HfZrAs2S2 [Imm2]; PBEsol; lowest zone-centre optic mode frequency (negative when imaginary): 107.1 cm⁻¹